Relaxed structures from a DFT study of Si on Ga's site next to Te on P's site in GaP (F-43m)

They can include metastable forms, forms that only their symmetry keeps from distorting, and reference structures, such as a clean host or a free molecule. Many lattices were held, and may come from another functional. Learned potentials proposed many of the starting structures, and made any amorphous part.

A supercell with the defect (31 Ga, 31 P, 1 Si and 1 Te atoms), relaxed in r2SCAN:
64
Lattice="0 0 10.9039 0 10.9039 0 -10.9039 0 0" pbc="T T T"
Ga -5.452 0.001 -0.001
Ga -5.453 5.453 0.005
Ga -0.001 5.452 -0.001
Ga -8.157 8.157 0.008
Ga -2.82 2.819 0.071
Si -10.172 10.173 0.731
P -9.516 1.371 1.388
P -4.114 1.372 1.378
P -6.817 4.087 1.36
P -1.374 4.114 1.378
P -9.542 6.797 1.362
P -4.086 6.818 1.36
P -6.798 9.542 1.362
P -1.37 9.516 1.388
Ga -2.734 0.013 2.722
Ga -5.47 2.732 2.741
Ga -0.014 2.735 2.722
Ga -8.183 5.445 2.721
Ga -2.732 5.469 2.741
Ga -10.895 8.156 2.747
Ga -5.446 8.183 2.721
Ga -8.157 10.895 2.747
P -6.798 1.365 4.106
P -1.364 1.364 4.088
P -9.544 4.086 4.086
P -4.096 4.096 4.085
P -6.821 6.821 4.083
P -1.365 6.798 4.106
P -9.542 9.542 4.107
P -4.086 9.543 4.086
Ga -8.162 2.732 5.435
Ga -2.731 2.731 5.437
Ga -5.459 5.459 5.445
Ga -2.732 8.163 5.435
Ga -0.001 0.001 5.452
Ga -10.899 5.453 5.451
Ga -8.183 8.183 5.459
Ga -5.453 10.899 5.451
P -9.526 1.373 6.79
P -4.107 1.379 6.797
P -6.818 4.096 6.807
P -1.379 4.107 6.797
P -9.544 6.818 6.818
P -4.096 6.819 6.808
P -6.817 9.544 6.818
P -1.373 9.526 6.79
Ga -10.831 2.82 8.084
Ga -2.82 10.833 8.085
Ga -8.182 0.013 8.169
Ga -5.468 2.731 8.173
Ga -8.162 5.469 8.172
Ga -2.731 5.467 8.173
Ga -5.469 8.163 8.172
Ga -0.014 8.181 8.169
P -6.816 1.364 9.54
P -9.526 4.114 9.531
P -4.107 4.107 9.525
P -6.798 6.798 9.538
P -1.364 6.816 9.54
P -9.516 9.516 9.533
P -4.114 9.526 9.531
Te -1.204 1.205 9.699
Ga -8.181 2.735 10.891
Ga -2.734 8.182 10.891

A supercell with the defect (31 Ga, 31 P, 1 Si and 1 Te atoms), relaxed in HSE06:
64
Lattice="0 0 10.9039 0 10.9039 0 -10.9039 0 0" pbc="T T T"
Ga -5.452 0.001 -0.001
Ga -5.453 5.453 0.004
Ga -0.001 5.451 -0.001
Ga -8.16 8.159 0.006
Ga -2.814 2.814 0.071
Si -10.164 10.164 0.74
P -9.521 1.371 1.383
P -4.113 1.372 1.377
P -6.819 4.087 1.36
P -1.373 4.114 1.377
P -9.544 6.801 1.36
P -4.087 6.819 1.36
P -6.802 9.544 1.36
P -1.37 9.52 1.383
Ga -2.732 0.014 2.722
Ga -5.468 2.732 2.74
Ga -0.014 2.733 2.723
Ga -8.184 5.447 2.719
Ga -2.732 5.468 2.74
Ga -10.898 8.159 2.745
Ga -5.448 8.184 2.72
Ga -8.16 10.898 2.744
P -6.8 1.367 4.104
P -1.364 1.364 4.089
P -9.544 4.087 4.085
P -4.096 4.096 4.085
P -6.823 6.823 4.082
P -1.367 6.799 4.105
P -9.544 9.544 4.103
P -4.087 9.544 4.085
Ga -8.164 2.733 5.436
Ga -2.731 2.731 5.438
Ga -5.459 5.46 5.444
Ga -2.732 8.164 5.436
Ga -0.001 0.001 5.453
Ga -10.9 5.452 5.452
Ga -8.185 8.185 5.457
Ga -5.453 10.9 5.451
P -9.526 1.373 6.79
P -4.105 1.379 6.799
P -6.818 4.096 6.807
P -1.379 4.105 6.799
P -9.544 6.819 6.817
P -4.096 6.818 6.808
P -6.819 9.544 6.817
P -1.373 9.527 6.79
Ga -10.832 2.815 8.089
Ga -2.814 10.833 8.09
Ga -8.181 0.014 8.171
Ga -5.466 2.731 8.173
Ga -8.164 5.468 8.171
Ga -2.731 5.466 8.173
Ga -5.468 8.164 8.172
Ga -0.014 8.181 8.171
P -6.815 1.364 9.54
P -9.526 4.114 9.531
P -4.105 4.105 9.525
P -6.799 6.799 9.537
P -1.364 6.815 9.54
P -9.521 9.521 9.533
P -4.113 9.527 9.532
Te -1.196 1.197 9.707
Ga -8.181 2.733 10.89
Ga -2.732 8.181 10.89

A supercell with the defect (31 Ga, 31 P, 1 Si and 1 Te atoms), relaxed in PBEsol:
64
Lattice="0 0 10.9039 0 10.9039 0 -10.9039 0 0" pbc="T T T"
Ga -5.447 5.447 0.006
Ga -2.807 2.807 0.066
Si -10.166 10.167 0.737
P -9.514 1.382 1.39
P -4.115 1.373 1.376
P -6.819 4.089 1.36
P -1.374 4.115 1.376
P -9.548 6.811 1.356
P -4.089 6.819 1.36
P -6.812 9.548 1.356
P -1.381 9.514 1.39
Ga -2.739 0.014 2.724
Ga -5.468 2.734 2.74
Ga -0.014 2.739 2.725
Ga -8.188 5.452 2.716
Ga -2.735 5.468 2.739
Ga -5.453 8.187 2.717
Ga -8.153 0.006 2.752
Ga -0.006 8.152 2.751
P -6.793 1.369 4.11
P -1.365 1.365 4.088
P -9.544 4.089 4.085
P -4.097 4.098 4.086
P -6.825 6.824 4.08
P -1.369 6.793 4.111
P -9.548 9.548 4.093
P -4.089 9.544 4.084
Ga -8.164 2.735 5.436
Ga -2.732 2.732 5.437
Ga -5.462 5.462 5.442
Ga -2.735 8.164 5.436
Ga -0.003 0.002 5.451
Ga -10.898 5.447 5.457
Ga -8.188 8.188 5.452
Ga -5.447 10.898 5.457
P -9.528 1.374 6.789
P -4.101 1.38 6.802
P -6.818 4.098 6.806
P -1.38 4.102 6.802
P -9.544 6.819 6.815
P -4.097 6.818 6.806
P -6.819 9.544 6.815
P -1.374 9.528 6.789
Ga -10.837 2.808 8.096
Ga -2.807 10.838 8.097
Ga -8.179 0.014 8.164
Ga -5.467 2.732 8.172
Ga -8.164 5.468 8.169
Ga -2.732 5.467 8.172
Ga -5.467 8.164 8.17
Ga -0.014 8.179 8.165
P -6.816 1.365 9.539
P -9.528 4.115 9.53
P -4.101 4.101 9.524
P -6.793 6.793 9.535
P -1.365 6.816 9.539
P -9.514 9.514 9.522
P -4.115 9.528 9.531
Te -1.163 1.164 9.74
Ga -5.454 0.002 10.902
Ga -8.179 2.739 10.89
Ga -0.003 5.453 10.901
Ga -8.153 8.152 10.898
Ga -2.739 8.179 10.89

A supercell with the defect (31 Ga, 31 P, 1 Si and 1 Te atoms), relaxed in RPBE:
64
Lattice="0 0 10.9039 0 10.9039 0 -10.9039 0 0" pbc="T T T"
Ga -5.447 5.448 0.006
Ga -2.803 2.803 0.058
Si -10.152 10.153 0.751
P -9.525 1.375 1.38
P -4.114 1.374 1.374
P -6.82 4.087 1.359
P -1.375 4.114 1.374
P -9.547 6.807 1.357
P -4.087 6.822 1.359
P -6.808 9.548 1.356
P -1.373 9.524 1.38
Ga -8.155 0.005 2.749
Ga -2.735 0.016 2.72
Ga -5.469 2.734 2.738
Ga -0.017 2.736 2.721
Ga -8.187 5.451 2.717
Ga -2.735 5.469 2.738
Ga -5.452 8.188 2.716
Ga -0.005 8.154 2.75
P -6.794 1.369 4.11
P -1.365 1.365 4.088
P -9.545 4.087 4.084
P -4.098 4.098 4.084
P -6.824 6.824 4.079
P -1.369 6.793 4.111
P -9.547 9.547 4.097
P -4.087 9.545 4.082
Ga -8.166 2.735 5.436
Ga -2.733 2.733 5.435
Ga -5.462 5.462 5.442
Ga -2.735 8.166 5.435
Ga -0.003 0.002 5.452
Ga -10.898 5.447 5.457
Ga -8.187 8.187 5.453
Ga -5.447 10.898 5.456
P -9.529 1.374 6.79
P -4.101 1.382 6.803
P -6.819 4.098 6.806
P -1.382 4.1 6.803
P -9.545 6.821 6.817
P -4.098 6.82 6.806
P -6.82 9.545 6.816
P -1.376 9.53 6.79
Ga -10.845 2.803 8.101
Ga -2.803 10.847 8.101
Ga -8.183 0.016 8.168
Ga -5.469 2.733 8.171
Ga -8.166 5.468 8.169
Ga -2.733 5.469 8.171
Ga -5.468 8.166 8.17
Ga -0.017 8.183 8.168
P -6.816 1.365 9.539
P -9.529 4.114 9.53
P -4.1 4.101 9.522
P -6.794 6.794 9.535
P -1.365 6.816 9.539
P -9.525 9.524 9.529
P -4.114 9.53 9.53
Te -1.149 1.15 9.754
Ga -5.453 0.003 10.901
Ga -8.183 2.736 10.888
Ga -0.002 5.452 10.902
Ga -8.155 8.155 10.898
Ga -2.735 8.184 10.888
